Relaxed structures from a DFT study of C substituting for Si at the (113) twin boundary in C54 TiSi2

They can include metastable forms and reference structures, such as a clean host or a free molecule. Learned potentials proposed many of the starting structures, and made any amorphous part.

A slab (96 Si and 48 Ti atoms), relaxed in r2SCAN with the first 20 atoms held:
144
Lattice="9.5151 0 0 3.6002 7.5218 0 0 0 40.75" pbc="T T F"
Si 5.832 3.123 18.405
Si 10.589 3.123 18.405
Si 4.633 6.003 18.535
Si 9.391 6.003 18.535
Ti 3.577 1.875 18.972
Ti 8.335 1.875 18.972
Si 1.158 0.936 19.682
Si 5.915 0.936 19.682
Ti 2.395 4.929 19.682
Ti 7.152 4.929 19.682
Si 4.847 6.037 20.796
Si 9.605 6.037 20.796
Si 2.337 2.722 20.983
Si 7.095 2.722 20.983
Si 7.171 7.128 21.169
Si 11.928 7.128 21.169
Ti 4.743 3.61 21.492
Ti 9.501 3.61 21.492
Ti 1.103 0.764 22.145
Ti 5.861 0.764 22.145
Si 8.326 1.373 6.553
Si 5.98 4.752 6.734
Si 10.759 4.716 6.786
Si 1.161 0.277 7.043
Si 5.973 0.271 7.046
Ti 8.39 3.821 7.304
Ti 3.64 3.857 7.372
Ti 7.222 6.802 7.78
Ti 11.971 6.737 7.899
Si 1.261 2.567 7.966
Si 6.061 2.61 8
Si 4.796 5.721 8.596
Si 9.532 5.716 8.595
Si 3.548 1.638 8.785
Si 8.351 1.566 8.93
Si 2.402 4.502 9.437
Si 7.172 4.472 9.402
Ti 1.206 0.477 9.675
Ti 5.975 0.488 9.668
Ti 4.808 3.361 10.204
Ti 9.579 3.351 10.212
Si 7.214 6.828 10.366
Si 11.971 6.816 10.428
Si 2.478 2.216 10.994
Si 7.192 2.23 11.034
Si 4.765 5.72 11.159
Si 9.523 5.727 11.155
Si 4.734 1.105 11.771
Si 9.506 1.111 11.789
Ti 7.165 4.589 11.947
Ti 2.408 4.572 11.972
Ti 5.991 7.482 12.54
Ti 10.744 7.488 12.553
Si 4.804 3.422 12.762
Si 9.566 3.428 12.766
Si 3.641 6.333 13.342
Si 8.401 6.333 13.335
Si 2.362 2.323 13.525
Si 7.125 2.326 13.538
Si 5.949 5.219 14.088
Si 10.702 5.225 14.094
Ti 4.771 1.168 14.313
Ti 9.527 1.167 14.318
Ti 3.59 4.078 14.917
Ti 8.35 4.081 14.92
Si 2.419 0.011 15.093
Si 7.176 0.014 15.099
Si 5.991 2.917 15.717
Si 10.752 2.916 15.715
Si 3.561 6.448 15.859
Si 8.317 6.451 15.856
Si 3.537 1.814 16.438
Si 8.295 1.817 16.44
Ti 5.988 5.264 16.628
Ti 10.746 5.263 16.63
Ti 1.189 0.714 17.244
Ti 5.945 0.715 17.244
Si 3.606 4.074 17.486
Si 8.363 4.074 17.487
Si 7.144 7.067 18.029
Si 11.901 7.068 18.029
Si 2.358 4.874 22.312
Si 7.115 4.872 22.317
Si 3.531 1.9 22.945
Si 8.288 1.902 22.951
Si 4.8 5.928 23.193
Si 9.555 5.928 23.194
Si 5.936 3.076 23.692
Si 10.695 3.077 23.687
Ti 11.906 7.057 23.849
Ti 7.149 7.056 23.853
Ti 3.538 4.168 24.483
Ti 8.294 4.165 24.491
Si 1.13 0.723 24.678
Si 5.899 0.717 24.684
Si 5.931 5.323 25.308
Si 10.694 5.322 25.295
Si 3.587 1.819 25.452
Si 8.347 1.81 25.462
Si 3.602 6.437 26.027
Si 8.362 6.43 26.032
Ti 5.946 2.955 26.242
Ti 10.697 2.955 26.23
Ti 2.352 0.062 26.809
Ti 7.115 0.063 26.838
Si 3.546 4.118 27.013
Si 8.283 4.107 27.032
Si 4.715 1.203 27.612
Si 9.464 1.212 27.645
Si 5.998 5.229 27.798
Si 10.718 5.231 27.773
Si 2.421 2.306 28.345
Si 7.162 2.304 28.411
Ti 3.586 6.373 28.579
Ti 8.349 6.372 28.586
Ti 4.765 3.473 29.139
Ti 9.52 3.458 29.144
Si 2.315 0.008 29.342
Si 10.73 7.501 29.424
Si 2.349 4.599 29.86
Si 7.127 4.593 29.984
Si 4.83 1.119 30.124
Si 9.549 1.076 30.213
Si 4.818 5.724 30.725
Si 9.544 5.686 30.741
Ti 2.405 2.24 30.894
Ti 7.175 2.262 30.999
Ti 7.19 6.869 31.406
Si 9.619 3.357 31.622
Ti 11.903 6.864 31.637
Si 4.74 3.366 31.657
Si 5.893 0.485 32.317
Si 2.513 4.419 32.258
Si 1.294 0.475 32.398
Si 7.022 4.639 32.55
Si 3.654 1.494 33.042
Ti 4.717 5.589 33.289
Ti 9.427 5.602 33.263
Si 8.374 2.99 33.573
Ti 5.863 2.713 33.752
Ti 1.367 2.786 33.807
Si 6.92 6.745 33.982
Si 11.739 5.51 34.303
Si 3.614 3.619 34.66

A slab (1 C, 95 Si and 48 Ti atoms), relaxed in r2SCAN with the first 20 atoms held:
144
Lattice="9.5151 0 0 3.6002 7.5218 0 0 0 40.75" pbc="T T F"
Si 5.832 3.123 18.405
Si 10.589 3.123 18.405
Si 4.633 6.003 18.535
Si 9.391 6.003 18.535
Ti 3.577 1.875 18.972
Ti 8.335 1.875 18.972
Si 1.158 0.936 19.682
Si 5.915 0.936 19.682
Ti 2.395 4.929 19.682
Ti 7.152 4.929 19.682
Si 4.847 6.037 20.796
Si 9.605 6.037 20.796
Si 2.337 2.722 20.983
Si 7.095 2.722 20.983
Si 7.171 7.128 21.169
Si 11.928 7.128 21.169
Ti 4.743 3.61 21.492
Ti 9.501 3.61 21.492
Ti 1.103 0.764 22.145
Ti 5.861 0.764 22.145
Si 5.963 4.698 6.381
Si 10.601 4.865 6.551
Si 4.729 6.688 6.834
Si 9.454 7.039 6.798
Si 7.279 1.461 6.865
Ti 8.305 3.897 7.254
Ti 3.544 4.067 7.278
Ti 7.157 6.697 7.856
Ti 11.915 6.711 7.862
Si 5.788 2.875 8.004
Si 1.374 2.833 8.119
Si 3.559 1.647 8.68
Si 9.525 5.57 8.711
Si 8.488 1.56 8.866
Si 4.87 5.536 8.861
Si 7.116 4.452 9.419
Ti 5.95 0.5 9.485
Si 2.381 4.535 9.483
Ti 1.235 0.454 9.566
Ti 9.56 3.377 10.225
Ti 4.782 3.375 10.251
Si 7.224 6.824 10.387
Si 11.951 6.848 10.407
Si 2.457 2.214 10.979
Si 7.18 2.202 10.978
Si 9.522 5.745 11.198
Si 4.749 5.727 11.262
Si 4.756 1.099 11.722
Si 9.529 1.097 11.745
Ti 2.401 4.585 11.993
Ti 7.171 4.582 11.964
Ti 6.005 7.495 12.544
Ti 10.757 7.489 12.555
Si 4.811 3.413 12.786
Si 9.575 3.416 12.774
Si 8.39 6.337 13.345
Si 3.618 6.341 13.371
Si 2.359 2.327 13.524
Si 7.118 2.324 13.516
Si 5.945 5.221 14.097
Si 10.69 5.225 14.106
Ti 4.768 1.166 14.295
Ti 9.522 1.171 14.302
Ti 3.586 4.083 14.921
Ti 8.342 4.079 14.915
Si 2.415 0.015 15.093
Si 7.173 0.014 15.097
Si 5.992 2.911 15.719
Si 10.752 2.913 15.718
Si 3.564 6.449 15.875
Si 8.32 6.45 15.861
Si 3.54 1.814 16.433
Si 8.298 1.815 16.436
Ti 5.989 5.263 16.63
Ti 10.746 5.264 16.634
Ti 1.192 0.715 17.244
Ti 5.946 0.713 17.245
Si 3.606 4.073 17.488
Si 8.363 4.074 17.486
Si 7.143 7.068 18.027
Si 11.9 7.069 18.032
Si 2.357 4.874 22.311
Si 7.115 4.872 22.315
Si 3.532 1.899 22.943
Si 8.287 1.904 22.95
Si 4.8 5.93 23.192
Si 9.554 5.928 23.193
Si 5.938 3.076 23.692
Si 10.694 3.078 23.689
Ti 11.906 7.059 23.847
Ti 7.149 7.057 23.853
Ti 3.537 4.169 24.48
Ti 8.295 4.166 24.488
Si 1.135 0.724 24.677
Si 5.896 0.719 24.684
Si 5.931 5.321 25.302
Si 10.693 5.321 25.294
Si 3.588 1.817 25.448
Si 8.351 1.813 25.462
Si 3.605 6.443 26.022
Si 8.364 6.427 26.03
Ti 5.946 2.955 26.245
Ti 10.702 2.954 26.238
Ti 2.353 0.069 26.813
Ti 7.116 0.064 26.833
Si 3.53 4.127 27.002
Si 8.292 4.108 27.03
Si 4.71 1.195 27.605
Si 9.461 1.219 27.647
Si 6.001 5.237 27.783
Si 10.723 5.227 27.769
Si 2.423 2.303 28.38
Si 7.179 2.293 28.407
Ti 3.589 6.381 28.574
Ti 8.351 6.362 28.584
Ti 4.769 3.465 29.084
Ti 9.527 3.46 29.153
Si 2.338 0.006 29.353
Si 10.72 7.499 29.402
Si 2.377 4.575 29.856
Si 7.132 4.585 29.962
Si 4.821 1.095 30.112
Si 9.579 1.087 30.22
Si 9.552 5.673 30.741
Si 4.782 5.762 30.724
Ti 2.459 2.23 30.99
Ti 7.164 2.239 31.009
Ti 7.181 6.841 31.447
Si 4.879 3.445 31.483
Si 9.622 3.33 31.645
Ti 11.9 6.894 31.591
Si 2.333 4.549 32.24
Si 5.847 0.487 32.302
Si 1.284 0.446 32.497
Si 7.025 4.555 32.518
C 3.651 3.163 32.876
Ti 4.57 5.454 33.255
Ti 9.382 5.596 33.273
Si 3.652 1.181 33.353
Si 8.404 2.895 33.593
Ti 5.742 2.699 33.68
Ti 1.59 2.812 33.751
Si 6.818 6.359 34.116
Si 11.684 5.779 34.222

A slab (96 Si and 48 Ti atoms), relaxed in r2SCAN with the first 20 atoms held:
144
Lattice="9.5151 0 0 3.6002 7.5218 0 0 0 40.75" pbc="T T F"
Si 5.832 3.123 18.405
Si 10.589 3.123 18.405
Si 4.633 6.003 18.535
Si 9.391 6.003 18.535
Ti 3.577 1.875 18.972
Ti 8.335 1.875 18.972
Si 1.158 0.936 19.682
Si 5.915 0.936 19.682
Ti 2.395 4.929 19.682
Ti 7.152 4.929 19.682
Si 4.847 6.037 20.796
Si 9.605 6.037 20.796
Si 2.337 2.722 20.983
Si 7.095 2.722 20.983
Si 7.171 7.128 21.169
Si 11.928 7.128 21.169
Ti 4.743 3.61 21.492
Ti 9.501 3.61 21.492
Ti 1.103 0.764 22.145
Ti 5.861 0.764 22.145
Si 6.024 4.729 6.332
Si 10.753 4.651 6.524
Si 4.712 1.364 6.757
Si 7.249 1.43 6.791
Si 4.751 6.69 6.814
Si 9.539 6.716 6.761
Ti 3.653 3.931 7.262
Ti 8.328 3.931 7.258
Ti 7.226 6.707 7.84
Ti 11.926 6.7 7.836
Si 10.813 2.737 8.126
Si 5.978 3.021 8.059
Si 3.433 1.624 8.792
Si 8.485 1.579 8.824
Si 4.884 5.528 8.835
Si 9.612 5.525 8.787
Ti 5.945 0.508 9.418
Si 2.379 4.492 9.443
Ti 1.216 0.455 9.547
Si 7.199 4.539 9.471
Ti 4.781 3.376 10.227
Ti 9.557 3.381 10.251
Si 11.959 6.831 10.389
Si 7.218 6.856 10.392
Si 2.414 2.211 11.038
Si 7.186 2.198 10.963
Si 4.75 5.727 11.247
Si 9.523 5.741 11.232
Si 4.772 1.103 11.711
Si 9.509 1.101 11.74
Ti 2.403 4.589 11.986
Ti 7.178 4.58 11.983
Ti 6.005 7.494 12.549
Ti 10.766 7.493 12.551
Si 4.818 3.416 12.772
Si 9.578 3.414 12.79
Si 3.623 6.34 13.367
Si 8.386 6.343 13.354
Si 2.36 2.322 13.541
Si 7.113 2.326 13.515
Si 5.94 5.226 14.098
Si 10.698 5.225 14.106
Ti 4.769 1.169 14.291
Ti 9.522 1.168 14.303
Ti 3.588 4.082 14.917
Ti 8.341 4.083 14.916
Si 2.417 0.014 15.097
Si 7.172 0.017 15.095
Si 5.994 2.909 15.718
Si 10.747 2.913 15.728
Si 3.564 6.449 15.873
Si 8.322 6.451 15.867
Si 3.542 1.813 16.433
Si 8.297 1.814 16.436
Ti 5.989 5.262 16.631
Ti 10.746 5.265 16.634
Ti 1.192 0.714 17.245
Ti 5.948 0.713 17.244
Si 3.606 4.073 17.486
Si 8.362 4.074 17.488
Si 7.143 7.069 18.028
Si 11.899 7.069 18.032
Si 2.357 4.874 22.313
Si 7.115 4.872 22.315
Si 3.532 1.901 22.945
Si 8.288 1.903 22.95
Si 4.801 5.928 23.194
Si 9.554 5.928 23.192
Si 5.936 3.077 23.692
Si 10.695 3.077 23.687
Ti 11.906 7.058 23.846
Ti 7.149 7.058 23.852
Ti 3.537 4.168 24.485
Ti 8.294 4.166 24.488
Si 1.132 0.724 24.678
Si 5.896 0.72 24.682
Si 5.931 5.323 25.309
Si 10.695 5.322 25.292
Si 3.587 1.819 25.452
Si 8.348 1.814 25.46
Si 3.602 6.439 26.024
Si 8.363 6.43 26.026
Ti 5.947 2.954 26.244
Ti 10.7 2.956 26.232
Ti 2.353 0.064 26.812
Ti 7.115 0.068 26.833
Si 3.55 4.119 27.017
Si 8.283 4.112 27.03
Si 4.715 1.202 27.611
Si 9.463 1.218 27.638
Si 5.997 5.228 27.802
Si 10.714 5.236 27.763
Si 2.418 2.307 28.357
Si 7.162 2.309 28.415
Ti 3.586 6.383 28.571
Ti 8.349 6.369 28.574
Ti 9.523 3.465 29.141
Ti 4.763 3.469 29.153
Si 2.319 0.004 29.349
Si 10.73 7.5 29.409
Si 2.351 4.605 29.844
Si 7.128 4.603 29.991
Si 4.814 1.106 30.116
Si 9.557 1.088 30.208
Si 4.802 5.735 30.722
Si 9.539 5.702 30.729
Ti 2.415 2.245 30.913
Ti 7.178 2.262 31.002
Ti 7.168 6.86 31.44
Si 9.644 3.396 31.626
Ti 11.89 6.885 31.623
Si 4.768 3.379 31.687
Si 2.559 4.463 32.203
Si 5.862 0.469 32.265
Si 1.236 0.503 32.382
Si 7.062 4.59 32.571
Si 3.681 1.379 33.137
Ti 4.705 5.638 33.267
Ti 9.458 5.601 33.254
Si 8.452 2.869 33.578
Ti 5.935 2.638 33.686
Ti 1.498 2.855 33.73
Si 6.975 6.566 34.039
Si 11.807 5.49 34.232

A slab (96 Si and 48 Ti atoms), relaxed in r2SCAN with the first 20 atoms held:
144
Lattice="9.5151 0 0 3.6002 7.5218 0 0 0 40.75" pbc="T T F"
Si 5.832 3.123 18.405
Si 10.589 3.123 18.405
Si 4.633 6.003 18.535
Si 9.391 6.003 18.535
Ti 3.577 1.875 18.972
Ti 8.335 1.875 18.972
Si 1.158 0.936 19.682
Si 5.915 0.936 19.682
Ti 2.395 4.929 19.682
Ti 7.152 4.929 19.682
Si 4.847 6.037 20.796
Si 9.605 6.037 20.796
Si 2.337 2.722 20.983
Si 7.095 2.722 20.983
Si 7.171 7.128 21.169
Si 11.928 7.128 21.169
Ti 4.743 3.61 21.492
Ti 9.501 3.61 21.492
Ti 1.103 0.764 22.145
Ti 5.861 0.764 22.145
Si 5.963 4.697 6.382
Si 10.601 4.864 6.551
Si 4.729 6.688 6.835
Si 9.454 7.038 6.798
Si 7.279 1.46 6.866
Ti 8.306 3.895 7.255
Ti 3.544 4.066 7.278
Ti 7.157 6.696 7.856
Ti 11.915 6.71 7.862
Si 5.788 2.873 8.005
Si 1.374 2.831 8.119
Si 3.559 1.646 8.68
Si 9.524 5.569 8.711
Si 8.488 1.559 8.866
Si 4.87 5.535 8.861
Si 7.116 4.451 9.419
Ti 5.95 0.499 9.485
Si 2.38 4.534 9.483
Ti 1.235 0.452 9.566
Ti 9.56 3.376 10.225
Ti 4.782 3.374 10.252
Si 7.224 6.823 10.387
Si 11.951 6.847 10.407
Si 2.457 2.213 10.979
Si 7.18 2.201 10.978
Si 9.523 5.744 11.198
Si 4.749 5.726 11.262
Si 4.756 1.098 11.722
Si 9.529 1.096 11.745
Ti 2.401 4.584 11.993
Ti 7.171 4.581 11.964
Ti 6.005 7.494 12.544
Ti 10.757 7.489 12.555
Si 4.811 3.412 12.786
Si 9.575 3.415 12.774
Si 8.39 6.336 13.345
Si 3.619 6.34 13.371
Si 2.359 2.326 13.524
Si 7.118 2.323 13.516
Si 5.945 5.221 14.097
Si 10.691 5.224 14.106
Ti 4.768 1.165 14.295
Ti 9.522 1.17 14.302
Ti 3.586 4.083 14.921
Ti 8.342 4.079 14.915
Si 2.415 0.014 15.093
Si 7.173 0.013 15.097
Si 5.993 2.91 15.719
Si 10.752 2.912 15.718
Si 3.564 6.449 15.876
Si 8.32 6.449 15.861
Si 3.54 1.814 16.433
Si 8.298 1.815 16.436
Ti 5.989 5.262 16.631
Ti 10.746 5.263 16.634
Ti 1.192 0.714 17.245
Ti 5.946 0.713 17.244
Si 3.605 4.072 17.488
Si 8.363 4.073 17.486
Si 7.143 7.068 18.027
Si 11.9 7.069 18.032
Si 2.358 4.875 22.311
Si 7.115 4.872 22.316
Si 3.532 1.9 22.945
Si 8.288 1.902 22.951
Si 4.8 5.929 23.193
Si 9.554 5.928 23.194
Si 5.936 3.076 23.692
Si 10.695 3.077 23.686
Ti 11.905 7.057 23.848
Ti 7.149 7.057 23.853
Ti 3.538 4.168 24.482
Ti 8.294 4.166 24.49
Si 1.131 0.724 24.677
Si 5.899 0.718 24.683
Si 5.931 5.323 25.307
Si 10.694 5.322 25.295
Si 3.587 1.819 25.451
Si 8.347 1.81 25.461
Si 3.602 6.437 26.026
Si 8.362 6.43 26.031
Ti 5.946 2.955 26.242
Ti 10.697 2.956 26.23
Ti 2.353 0.062 26.808
Ti 7.116 0.063 26.837
Si 3.546 4.118 27.011
Si 8.284 4.107 27.031
Si 4.716 1.204 27.611
Si 9.465 1.212 27.643
Si 5.999 5.229 27.797
Si 10.718 5.231 27.773
Si 2.421 2.307 28.343
Si 7.163 2.304 28.411
Ti 3.586 6.373 28.578
Ti 8.35 6.372 28.584
Ti 4.766 3.473 29.138
Ti 9.521 3.458 29.143
Si 2.316 0.009 29.34
Si 10.731 7.501 29.423
Si 2.35 4.6 29.858
Si 7.129 4.593 29.983
Si 4.831 1.12 30.122
Si 9.551 1.077 30.211
Si 4.819 5.725 30.723
Si 9.545 5.686 30.74
Ti 2.407 2.241 30.893
Ti 7.177 2.262 30.998
Ti 7.191 6.869 31.404
Si 9.621 3.357 31.622
Ti 11.904 6.865 31.635
Si 4.743 3.368 31.655
Si 5.893 0.484 32.314
Si 2.516 4.421 32.257
Si 1.294 0.477 32.395
Si 7.028 4.639 32.549
Si 3.657 1.493 33.039
Ti 4.723 5.592 33.287
Ti 9.432 5.601 33.263
Si 8.379 2.991 33.574
Ti 5.868 2.712 33.748
Ti 1.373 2.786 33.806
Si 6.932 6.742 33.981
Si 11.745 5.514 34.301
Si 3.62 3.624 34.656
